First-principles data

At the r²SCAN+rVV10 level, the etch step *Ga + *OH + HBr(g) → *Ga-Br + H2O(g) (HBr turning OH into H2O) on hydroxylated β-Ga2O3(010) (5.8 nm⁻² terminal OH, 5.8 nm⁻² bridging OH) (A_cell = 1.37 nm²) (remark: the saddle covers only a later part of the step) shows a Ga-Br distance at the transition state (a bond that the reaction forms) of 3.20 Å, a O-H distance at the transition state (a bond that the reaction forms) of 0.98 Å, a bromine–hydrogen separation in the transition state for the bond that breaks of 2.70 angstrom and an oxygen–gallium separation in the transition state for the bond that breaks of 2.05 angstrom.

At the r²SCAN level, the tetragonal (P42/nmc) phase of ZrO2 doped with Pr on 12.5% of cation sites, with 3.12% of the O sites vacant for charge compensation (unstressed, disorder represented by a single Zr28Pr4O62 quasirandom cell) (remark: not checked against measurements) shows a one third of the trace of the optical dielectric tensor of 4.97.

At the ωB97M-V/SMD//B3LYP-D4 level, the aqueous cleavage of the Ge-Si bond of Ge(OH)F2-SiH3 (a cluster model of SiGe) by HF2⁻ (3 further explicit waters, etchant at 1 mol/L, associative path) (remark: this method missed its lab check; no saddle was found, so a constrained structure stands in for it) shows a ΔE‡_el (separated reactants → TS1, Ge-F bond formation) of -39.5 kJ mol⁻¹.

At the r²SCAN-D4//ωB97X-D3(BJ) level, an intermediate complex in the ligand exchange Zr(CH3)2Cl2 + Al(CH3)3 → Zr(CH3)3Cl + Al(CH3)2Cl in the gas phase (singlet spin state, old bonds retained alongside the new) (remark: not checked against measurements) shows a relative enthalpy at 298 K (vs. separated reactants) of -52.9 kJ mol⁻¹.

At the RPBE on rescaled r²SCAN geometries level, an extra C atom in amorphous Ru72B28 (in one cell, at the highest saddle of the easiest endless path, with nearby atoms Ru 1.92, Ru 1.96, Ru 2.01, Ru 2.03, Ru 2.05 Å away, without zero-point energy) (remark: not checked against measurements; for H in metallic glasses such barriers are mostly above the measured ones; a learned potential made the glass) shows a permeation barrier per C atom with respect to diamond of 1.87 eV.

According to LAK ΔSCF on r²SCAN geometries, an O atom (neighbours Ga at 1.80 Å (which has 4 O), Ga at 1.98 Å (5 O), In at 2.29 Å (6 O); 2.59 Å from the defect) at an O vacancy holding one H (charge +1; as H on metal; the missing O was bonded to 1 In and 3 Ga; nearest metals Ga at 1.9 Å, Ga at 1.9 Å, Ga at 2.4 Å, In at 2.7 Å and Ga at 3.2 Å) in a-In-Ga-O (cation ratio In:Ga = 1:2) (remark: not checked against measurements; a learned potential made the glass; without the cell's charged background, about 0.2 eV higher per unit of positive charge) has an O 1s core-level shift (CLS) from the mean O binding energy in the pristine film of 0.13 eV.

At the RPBE//r²SCAN+rVV10 level, the etch step (*N)2(*NH)SiF + HF(g) + H2O(g) → (*N)2SiF2 + *NH2 + H2O(g) (HF breaking the Si-N back bond (to *NH), with H2O as the proton's relay) on amorphous Si3N4 functionalized with NH2 (4.3/nm²) and NH (4.3/nm²) (Si site with initial bond lengths Si-F 1.61 Å and Si-N 1.70, 1.78, 1.82 Å, breaking the 1.70 Å bond, 1.16 nm² cell) (remark: not checked against measurements; its edge-sharing tetrahedra may be unusually reactive; one patch of a glass that a learned potential made; one site of one small amorphous model; the surface is metastable, as it has a lower form) shows a relative energy of the separated products (separated reactants = 0) of 1.63 eV.

According to DD-r²SCAN, the As-As pair (As_{N}–As_{N}) in wurtzite GaN (P63mc, No. 186) (spin magnetic moments of 1 and 0 μB in charge states +1 and 0, respectively) (remark: such values missed their lab check) has a full width at half maximum of the emission band at 0 K for electron capture at charge +1 of 0.38 eV and a FWHM at 0 K of the luminescence from hole capture by a centre of charge 0 of 0.34 eV.

According to HSE06, Ge on Mg's site in MgO (Fm-3m) (charge +1, spin 1/2, about Oh symmetry, nucleus: Mg with 6 O at 2.07 to 2.13 Å, 3.01 Å from the atom with the most spin, mean of 12 alike) (remark: this charge is never the stable one) has a magnesium-25 quadrupole coupling constant eQV_zz/h of -1.22 MHz, a quadrupolar asymmetry parameter η_Q of 0.37 and a net spin within the atom's Voronoi cell of -0.001 electrons.

According to HSE06 on r²SCAN+rVV10 geometries, tetragonal (P42/nmc) Hf0.5Zr0.5O2 with Gd on 12.5% of the cation sites and compensating vacancies on 3.12% of the O sites (clamped to the polar phase's (111) plane at -2% biaxial strain, in its own lowest orientation, one quasi-random Hf14Zr14Gd4O62 cell) (remark: the same calculation in r2SCAN+rVV10 missed its lab check; the tetragonal cell is distorted, and is tetragonal only on average; nearer to cubic than to tetragonal) has a film energy relative to the polar orthorhombic phase (Pca2_1) film of -34.1 meV per formula unit.

According to harmonic transition-state theory on optB88-vdW//rev-vdW-DF2, the reaction CHCCCHCCHO* + O* → CHCCCHCCO* + OH* on Ir(100) (remark: the same calculation in rev-vdW-DF2 missed its lab check on barriers; close to its periodic image, so may depend on the cell's size) has a log10 of the forward rate constant in s⁻¹ at 200 °C, per site at unit coverages of -1.6, a log10 of the forward rate constant in s⁻¹ at 300 °C, per site at unit coverages of 1.2, a log10 of the forward rate constant in s⁻¹ at 400 °C, per site at unit coverages of 3.1 and a log10 k_b (s⁻¹ per site, unit coverages) at 300 °C of -0.6.

At the PBEsol ΔSCF on r²SCAN geometries level, P on Si's site next to a vacancy of Zr in ZrSiO4 (I41/amd) (charge -3, atom: P with 4 O at 1.50 to 1.58 Å, part of the defect) (remark: such values missed their lab check, which had only other elements) shows a P 2p XPS chemical shift vs. P on the Si site (q = +1) of -1.56 eV.

At the binary-encounter-Bethe (BEB) theory on G0W0 levels//ωB97X-D3(BJ) level, gaseous nBuSH (name: 1-butanethiol) (remark: not checked against measurements) shows a σ_ion (total, electron impact, 10 eV) of 0.148 Å², a σ_ion (total, electron impact, 12 eV) of 0.606 Å², a σ_ion (total, electron impact, 15 eV) of 2.35 Å², a σ_ion (total, electron impact, 20 eV) of 6.07 Å², a σ_ion (total, electron impact, 30 eV) of 11.4 Å² and a σ_ion (total, electron impact, 50 eV) of 15.4 Å².

According to HSE06 ΔSCF on r²SCAN+rVV10 geometries, an O atom (in C4H11O3Si; bonded to C and Si) of the adsorbed product of the step O-Si(OEt)3* + H2O → O-Si(OH)(OEt)2* + EtOH (earlier: Si(OEt)4 binds at O-H and loses OEt as EtOH) on OH-terminated amorphous InGaZnO4 (6.9 OH nm⁻²) (adsorption density 0.86 nm⁻²) (remark: its lab check passed, but had no case like this; one small patch, and a learned potential made the glass; the surface is metastable, as it has a lower form; the product may have lower forms) has an O 1s core ionization energy (relative to the vacuum level of the surface with no adsorbate, calibrated using one experimental peak) of 536.44 eV and an O 1s CLS relative to the substrate component of 1.90 eV.

At the transition-state theory with Eckart tunneling on PW6B95-D3(BJ)//ωB97X-D3(BJ) level, the gas-phase abstraction Ni(acac)2 + NH2 → Ni(CH3C(O)CHC(CH2)O)(acac) + NH3 (acac: acetylacetonate) (remark: not checked against measurements; a ground state's spin is unsure) shows a log₁₀ of the rate coefficient in cm³ molecule⁻¹ s⁻¹ at 100 °C in the high-pressure limit of -16.2, a log₁₀ of the rate coefficient in cm³ molecule⁻¹ s⁻¹ at 200 °C in the high-pressure limit of -15.8, a log₁₀ of the rate coefficient in cm³ molecule⁻¹ s⁻¹ at 300 °C in the high-pressure limit of -15.5 and a log₁₀ of the rate coefficient in cm³ molecule⁻¹ s⁻¹ at 400 °C in the high-pressure limit of -15.2.

At the r²SCAN-D4//ωB97X-D3(BJ) level, the gas-phase reaction Ir(hfac)(CO)2 + Al(CH3)3 → Ir(CH3)(CO)2 + Al(hfac)(CH3)2 (hfac: hexafluoroacetylacetonate) (remark: not checked against measurements) shows a ΔH_rxn at 298 K of -18.3 kJ mol⁻¹.

According to r²SCAN on r²SCAN+rVV10 geometries, a surface W atom (bonded to 10 W, and to N of the adsorbate; 0.2 Å above the adsorbate-free surface's top heavy atom; one of 3 alike) beside reacted Mo(NtBu)2(NMe2)2 (split into C10H24MoN3 (on W) and C2H6N (on W)) on clean W(110) (adsorption density 0.67 nm⁻²) (remark: other products may be lower) has a ground-state partial charge on W from Bader analysis of 0.41 e, a Bader charge on W in the core-hole state, including the charge of the hole of -0.18 e and a difference between the highest and lowest initial-state W 4f7/2 shifts of like atoms of 0.28 eV.

According to r²SCAN+rVV10, the band of the rock of GeH3 bonded to Si (mixed with the motion of the slab's own bonds; 4 modes per cell) at the reacting site after the step Ge2H6(g) → GeH3* + GeH3* (at two top atoms that face each other across a trough (bare Si and bare Si)) on Si(110) surface with all other sites capped by H (1.3 nm² per periodic cell) (remark: not checked against measurements; the product may have lower forms; less sure, as it couples to atoms that were held) has an I_IR per cell (E ⊥ surface) of 1.6 km/mol.

According to r²SCAN+rVV10, the reaction S-S + HBr → S-Br + H-S of one molecule with one S-S bond in non-crystalline GeS2 (at one 2.06 Å bond picked for a low transition state, with the attacked S bonded to 1 S and 1 Ge, and the leaving S to 2 S at an angle of 107° to the bond, with the molecule beside it, before it reacts) (remark: a learned potential made the glass) has an atoms-in-molecules (AIM) charge on the S undergoing attack of -0.35 e, a net atomic charge of the leaving S from Bader analysis of 0.02 e, a net atomic charge of the molecule's Br from Bader analysis of -0.24 e and a partial charge (Bader) on the transferred H of 0.17 e.

According to r²SCAN, an O-vacancy defect near the Hf0.5Zr0.5O2(100) (orthorhombic)/SiO2 (amorphous) interface (0.6 Å into the amorphous SiO2 from interface 1, total charge +2, reaction: H in the O vacancy + H on a nearby anion → the vacancy + H2) (remark: one path at one site in one model; the climb out of an intermediate well exceeds this barrier; more than one step, with one saddle converged; the products have a lower arrangement; not checked against measurements) has a reverse energy barrier of 0.59 eV.

According to RPBE//rev-vdW-DF2, the reaction Me-amd* → CH3NC(CH3)NCH2* + H* on Al/Cu-terminated η2-CuAl(001) (axes b < c < a) (Me-amd: N,N'-dimethylacetamidinate) (remark: not checked against measurements) has an energy change of the surface reaction, each species adsorbed on its own of 0.31 eV.

At the r²SCAN ΔSCF on r²SCAN+rVV10 geometries level, a surface Y atom (bonded to 5 O, and to O of the adsorbate; 1.2 Å below the adsorbate-free surface's top heavy atom) beside the adsorbed product of the step OH* + CF3COOH → O2CCF3* + H2O on hydroxylated (111)-oriented slab of bixbyite Y2O3 with 3.1 bridged OH groups per nm² (adsorption density 0.52 nm⁻²) (remark: its lab check passed, but had no case like this; its calibration, in a metal, may not carry over; the product may have lower forms; less sure for a transition metal in a compound) shows an Y 3d5/2 core ionization energy (relative to the vacuum level of the surface with no adsorbate, calibrated using one experimental peak) of 160.58 eV.

According to HSE06, a complex of added chlorine and a trivalent carbon center (back-bonded to three Si) near the interface in SiO2-covered polar-face 4H-SiC (4H-SiC(000-1) C-face/SiO2, interface no. 2, 0.9 Å on the semiconductor side) (remark: one site in one model; the site was built around H, so may be tight; a lower structure may be missing; not checked against measurements) has a chlorine binding energy (positive when bound, relative to the free atom) for a charge-conserving reaction at q = 0 of 0.74 eV, a binding energy with respect to free atomic chlorine (positive when bound) for E_F at the valence band edge of 4H-SiC of 0.74 eV, a binding energy relative to an isolated Cl atom with the Fermi level at midgap of 4H-SiC (positive = bound) of 0.74 eV and an energy gain on capture of a neutral Cl atom from vacuum (Fermi level at the 4H-SiC conduction-band minimum, positive if exothermic) of -0.53 eV.

At the r²SCAN+rVV10 level, the band of the O-H stretch of weakly hydrogen-bonded OH bonded to Si (one mode per cell) at the reacting site after the step O-Ru(C5H5)(CO)2* + H2O → O-Ru(OH)(CO)2* + CpH (earlier: RuCpEt(CO)2 binds at O-H and loses Et as C2H6) on OH-terminated α-cristobalite SiO2(101) with 4.9 single Si-OH groups per nm² (1.6 nm² per periodic cell) (remark: such values missed their lab check in r2SCAN+rVV10; the product may have lower forms) shows an ω_harm of 3712 cm^-1 and a harmonic wavenumber ν̃ of the deuterated analogue (D instead of H) of 2702 cm^-1.

According to r²SCAN, an O atom (neighbours Ga at 1.83 Å (which has 4 O), Zn at 1.93 Å (5 O), In at 2.25 Å (6 O)) in non-crystalline In–Ga–Zn oxide with [In]:[Ga]:[Zn] = 2:1:1 (sample 8, generated by quenching, no defect introduced) (remark: not checked against measurements; a learned potential made the glass) has an initial-state O 1s core-level binding energy shift relative to the O average in the defect-free film of -0.34 eV.

According to r²SCAN, a free-standing 0.43 nm thick (10-11) film of TaSi2 (P6222) (11 atomic layers, both faces Si-terminated and cut 0.67 Å above the next Si layer, 300 K, current along [1-210]) (remark: not checked against measurements; magnetic here, unlike the bulk, perhaps spuriously; functionals differ widely on its moments; very sensitive to the Fermi level) has a G_ball/W (ΔE_F = -0.2 eV) of 2.13 G₀/nm, a G_ball/W (ΔE_F = -0.1 eV) of 2.14 G₀/nm, a G_ball/W (ΔE_F = +0.1 eV) of 2.02 G₀/nm and a G_ball/W (ΔE_F = +0.2 eV) of 1.70 G₀/nm.

According to optB86b-vdW, the SnSSe/PtSe2 heterobilayer (SnSSe on top, ordered Se-Sn-S from the bottom) at the midpoint between the AbC AcB and AbC BaC stackings (stacking order: bottom → top, anions: uppercase, in-plane lattices: strained to match) (remark: not checked against measurements; sensitive to the choice of valence shells) has a total energy relative to the AbC AcB stacking of 15.17 meV per unit cell and a vdW gap d_vdW (atomic plane to atomic plane) of 3.102 angstrom.

According to PBEsol on HSE06 geometries, the C-B pair (C_{N}–B_{Si}) in sinoite (Si2N2O) (charge -1, spin 1/2, about C1 symmetry, nucleus: Si with 1 O at 1.64 Å, 2 N at 1.73 to 1.74 Å and 1 C at 1.81 Å, 1.81 Å from the atom with the most spin) has a net spin within the atom's Voronoi cell of 0.026 electrons.

According to r²SCAN, substitutional Ag on the Zr site in m-ZrO2 (spin magnetic moments of 0 and 1 μB in charge states +1 and 0, respectively) (remark: the same atoms are lower as another defect; the spin is unsure; one charge is never the lowest (negative U); one vibration describes it poorly; such values missed their lab check) has a ħω_eff, charge state q = +1, along the +1/0 configuration coordinate of 80 meV, a mean number of phonons emitted (Huang–Rhys factor) on relaxing in charge state 0 from the charge +1 geometry of 49 and a ħω_eff, charge state q = 0, along the +1/0 configuration coordinate of 29 meV.

At the r²SCAN level, an In atom (bonded to 5 O at 2.05 to 2.49 Å) in a-In-Ga-O (cation ratio In:Ga = 2:1) (sample 6, generated by quenching, no defect introduced) (remark: such values missed their lab check, which had only other elements; a learned potential made the glass) shows a ¹¹⁵In NMR quadrupolar coupling parameter C_Q of 173 MHz and a η_Q of 0.51.

At the r²SCAN level, the Rh-H pair (Rh on Cu's site and interstitial H) in Cu (Fm-3m) (108-site supercell, 1.67 Å apart, sharing 3 host neighbours, H beside 3 Cu) shows a change in relaxation volume upon pair formation of 1.5 Å³, a maximum displacement d_max of the host atoms of 0.13 angstrom, a partial charge on rhodium from Bader analysis of -0.34 e, a nearest Rh–Cu separation of 2.54 angstrom, an off-centre shift of rhodium relative to its lattice site of 0.06 angstrom and a partial charge on hydrogen from Bader analysis of -0.23 e.

According to r²SCAN+rVV10 with PBEsol's Born charges and ε∞, anatase TiO2 with 1 Gd for Ti and 1 interstitial H in 16 formula units (lowest arrangement found, stress-free, space group Pm, the ideal anatase cell's axes a ≤ b, single domain at 0 K and fixed strain) (remark: this method missed its lab check; functionals disagree on whether it's polar) has an average static dielectric constant of 44.8, a static dielectric constant ε_0 in the a direction of 54.4, a total (electronic + ionic) dielectric constant along b of 52.1 and a zero-frequency relative permittivity for E ∥ c of 27.9.